Computed values

Calculations on interstitial O in non-crystalline In-Zn oxide of metal ratio In:Zn = 1:3 (Fermi level at the conduction band minimum, against ½O2) with hybrid DFT (HSE06) (remark: a learned potential made the glass; not checked against measurements, and a related check on crystals missed) yield a standard deviation of the formation energy over sites, charge state -2 of 0.22 eV. Calculations on Cl at an interstitial site in amorphous In-Ga-Zn oxide (In:Ga:Zn = 2:1:2 at. ratio) (Fermi level at the conduction band minimum, against ½Cl2) with HISS (remark: a learned potential made the glass; not checked against measurements) yield a standard deviation of the formation energy over sites, charge state -1 of 0.57 eV. Calculations on one F atom replacing one O atom in amorphous Ga-Zn oxide (Ga:Zn atomic ratio 1:2) (Fermi level at the conduction band minimum, against ½F2 and ½O2) with HISS (remark: a learned potential made the glass; not checked against measurements; some of its traps are shallow in r2SCAN, and may ionise in a larger cell) yield a standard deviation of the formation energy over sites, charge state -1 of 0.54 eV. With HSE06 (relaxed in HSE06), we obtain for H at an interstitial site in amorphous In-Ga-Sn oxide (In:Ga:Sn = 4:1:1 at. ratio) (Fermi level at the conduction band minimum, against ½H2) (remark: a learned potential made the glass; not checked against measurements) a standard deviation of the formation energy over sites, charge state +1 of 0.25 eV and an RMS deviation of the formation energy from its site average (q = -1, q = -1 limited to hydride configurations) of 0.38 eV. With DFT (r2SCAN), we obtain for interstitial H in non-crystalline In-Al oxide of metal ratio In:Al = 2:1 (Fermi level at the conduction band minimum, against ½H2) (remark: a learned potential made the glass; not checked against measurements; some of its traps are shallow in r2SCAN, and may ionise in a larger cell) a standard deviation of the formation energy over sites, charge state -1 of 0.35 eV. Calculations on substitutional Cl at the O site in a-InGaZnO with In:Ga:Zn = 10:1:1 (Fermi level at the conduction band minimum, against ½Cl2 and ½O2) with HSE06 (relaxed in HSE06) (remark: a learned potential made the glass; not checked against measurements; some sites trap no further electrons) yield a standard deviation of the formation energy over sites, charge state +1 of 0.72 eV. With hybrid DFT (HSE06), we obtain for oxygen vacancy in amorphous indium–tungsten oxide (In:W atomic ratio 14:1) (Fermi level at the conduction band minimum, against ½O2) (remark: a learned potential made the glass; not checked against measurements; single trapped electrons weren't searched, and may be lower in hybrids) a standard deviation of the formation energy over sites, charge state +2 of 0.47 eV. With hybrid DFT (HSE06), we obtain for one F atom replacing one O atom in amorphous Ga-Zn oxide (Ga:Zn atomic ratio 5:1) (Fermi level at the conduction band minimum, against ½F2 and ½O2) (remark: a learned potential made the glass; not checked against measurements) a standard deviation of the formation energy over sites, charge state +1 of 0.40 eV and a standard deviation of the formation energy over sites, charge state -1 of 0.42 eV. Calculations on oxygen vacancy in amorphous indium–silicon oxide (In:Si atomic ratio 5:1) (Fermi level at the conduction band minimum, against ½O2) with DFT (r2SCAN) (remark: a learned potential made the glass; not checked against measurements; some of its traps are shallow in r2SCAN, and may ionise in a larger cell) yield a standard deviation of the formation energy over sites, charge state 0 of 0.67 eV. With HSE06 (relaxed in HSE06), we obtain for chlorine incorporated in place of oxygen in a low-density amorphous InGaZnO4 network (mass density 5.24 g/cm³) (Fermi level at the conduction band minimum, against ½Cl2 and ½O2) (remark: a learned potential made the glass; not checked against measurements) a standard deviation of the formation energy over sites, charge state +1 of 0.26 eV. Calculations on interstitial H in non-crystalline Sn-Zn oxide of metal ratio Sn:Zn = 2:1 (Fermi level at the conduction band minimum, against ½H2) with HSE06 (relaxed in HSE06) (remark: a learned potential made the glass; not checked against measurements; some of its traps are shallow in r2SCAN, and may ionise in a larger cell) yield a standard deviation of the formation energy over sites, charge state -1 of 0.59 eV. With HISS, we obtain for one Cl atom replacing one O atom in amorphous In-Zn oxide (In:Zn atomic ratio 1:5) (Fermi level at the conduction band minimum, against ½Cl2 and ½O2) (remark: a learned potential made the glass; not checked against measurements; some sites trap no further electrons) a standard deviation of the formation energy over sites, charge state +1 of 0.39 eV. With HISS, we obtain for V_O defect in amorphous In-Ga-Mg oxide, In/Ga/Mg = 1/1/1 (Fermi level at the conduction band minimum, against ½O2) (remark: a learned potential made the glass; not checked against measurements; at some sites another trap is over 1 eV lower) a standard deviation of the formation energy over sites, charge state 0 of 0.48 eV. Calculations on Cl interstitial defect in amorphous In2O3 (Fermi level at the conduction band minimum, against ½Cl2) with HSE06 (relaxed in HSE06) (remark: a learned potential made the glass; not checked against measurements) yield a standard deviation of the formation energy over sites, charge state -1 of 0.39 eV.